According to r²SCAN+rVV10, the reaction O-WCl5* + H2O → O-WCl4(OH)* + HCl (co-reactant's ligand exchange; following O-H* + WCl6 → O-WCl5* + HCl; the grafted W is bonded to one O of the surface) on α-cristobalite SiO2(101) with 4.9 single silanols per nm² (1.63 nm² cell) (remark: not checked against measurements) has an adsorption energy E_ads of the reactant (negative = exothermic) of -0.78 eV, a final-state energy with the by-product desorbed, referenced to the isolated reactants of -0.19 eV, a net energy change from isolated reactants to isolated products at the most favorable site examined of -0.26 eV, a reaction energy from isolated reactants to adsorbed products (before desorption) of -0.53 eV and a gaseous product desorption energy of 0.34 eV.